First-principles data

r2SCAN on r2SCAN+rVV10 geometries gives the reaction Si-O + NH3 → Si-NH2 + H-O of one molecule with one Si-O bond in organosilicate glass (SiCOH) with one methyl group to three Si (modelled as Si30C10O55H30) (at one 1.63 Å bond picked for a low transition state, with the attacked Si bonded to 4 O, and the leaving O to 2 Si at an angle of 126° to the bond) (remark: the same calculation in r2SCAN+rVV10 missed its lab check on reaction energies; the glass is a bond-switching model) a ΔE_rxn (vs. free molecule + empty glass, negative = favourable) of 0.44 eV.
DFT (r2SCAN) gives the bound C–vacancy pair, with the vacancy on the Si site, in Ni2Si (Pnma) (C coordinated by 6 Ni, vacancy formation energy included, C from CH4 releasing H2, removed Si referenced to elemental Si) (remark: not checked against measurements) an E_sol (no ZPE) of 4.81 eV and an E_sol (with ZPE) of 4.22 eV.
DFT (r2SCAN) gives an O atom (bonded to 2 In and 1 Zn at 1.94 to 2.10 Å) (the lower in coupling of 2 such) in InGaZnO4 quenched into the amorphous state at 3 K ps⁻¹ (defect-free, melt-quenched sample 3) (remark: such values missed their lab check; a learned potential made the glass) a ¹⁷O QCC (C_Q) of 4.67 MHz and an EFG asymmetry parameter η of 0.60.
ωB97X-D3(BJ) gives the transition state of the gas-phase abstraction CuCl + H → Cu + HCl (doublet path) a length of the breaking Cu–Cl bond of 2.31 Å, a Mayer bond index of the breaking Cu···Cl bond of 0.57, an interatomic distance R(H-Cl) of the incipient bond of 1.68 Å and a MBO of the forming H–Cl bond of 0.38.
HSE06 ΔSCF on r2SCAN+rVV10 geometries gives an N atom (in Cl4H2NSi2; bonded to 2 H and Si; accepting an H bond from O, donating an H bond to O) of the adsorbed product of the step O-Si(SiCl3)Cl2* + NH3 → O-Si(SiCl3)Cl(NH2)* + HCl (earlier: Si2Cl6 binds at O-H and loses Cl as HCl; SiCl3 = trichlorosilyl) on α-cristobalite SiO2(101) surface with 4.9 single silanol groups per nm² (adsorption density 0.61 nm⁻²) (remark: its lab check passed, but had no case like this; the product may have lower forms) an E_B(N 1s) (adsorbate-free surface E_vac = 0, calibrated to one experimental line) of 404.95 eV.
a collision-limit estimate on ωB97M-V//PBE0-D3(BJ) predicts that the gas-phase reaction HfCl3(OPh) → HfCl3 + OPh (remark: not checked against measurements) has an upper limit of log10 k∞ (k∞ in s⁻¹) at 200 °C of -29.8, an upper limit of log10 k∞ (k∞ in s⁻¹) at 300 °C of -21.4 and an upper limit of log10 k∞ (k∞ in s⁻¹) at 400 °C of -15.5.
one-shot HSE06 on r2SCAN+rVV10 orbitals and geometries gives a polar o-phase (Pca21) HfO2 (001) film with 6 layers of metal ions and vacuum on both sides (polar axis [001], adsorbates: Cl⁻ (positive face) and H⁺ (negative face), 1 each per 26 Å²) (remark: not checked against measurements) a surface formation energy (mean of both faces, relative to the crystal and free HCl at 0 K) of 1.2 J/m2, a formation energy relative to monoclinic P21/c bulk and gas-phase HCl at 0 K of 392.1 meV per cation and a polymorph energy of the bulk from which the slab was cut, measured from the monoclinic (P21/c) bulk of 71.9 meV per cation.
r2SCAN+rVV10//rev-vdW-DF2 predicts that the elementary step SiCl2CH3* → CH3* + SiCl2* on NiSi(111) with mixed Ni/Si termination (remark: the same calculation in rev-vdW-DF2 missed its lab check) has an energy barrier for the surface reaction from the adsorbed initial state of 0.92 eV.